Calculated properties

With DFT-HSE06, we obtain for NaInSnF₆ (P312) a cell volume per atom of 19.0 Å3/atom.
Calculations on K₂NaLiTe₂ (P4̄m2) with DFT-PBEsol yield a cell volume per atom of 31.6 Å3/atom.
With LDA (VWN), we obtain for PdAgC2 (P63/mmc) (on the lattice of PdAgO2) a theoretical electronic band gap of 0.00 eV.
Calculations on FeRuRhGe (F4̄3m) with DFT-PBEsol yield a net magnetic moment μ of 1.07 μ_B/atom.
Calculations on Mg₂GeSi (Amm2) with HISS yield a DOS near E_F (about ±0.2 eV) of 0.280 states/eV per atom.
With rVV10, we obtain for Tl2Ga2S3Te (P3m1) (at 1 GPa) (remark: without LO-TO splitting) a highest Γ-point phonon frequency of 256 cm⁻¹.
Calculations on TiCuZn (P63/mmc) with DFT-r2SCAN yield a theoretical electronic band gap of 0.00 eV.
Calculations on KNa₂SbO₄ (I4̄2m) (keeping the RbNa₂SbO₄ lattice) with r2SCAN+D3(BJ) (remark: without LO-TO splitting) yield a highest Γ-point phonon frequency of 712 cm⁻¹.